According to r²SCAN, a Ga interstitial (Ga_i) in Mg3MoO6 (space group R3, rhombohedral) has a binding energy of one added Ga atom of -0.90 eV, a volume that one added Ga atom takes up of 12.0 Å³ and a change of the cell's net moment with one Ga atom added of 3 μB.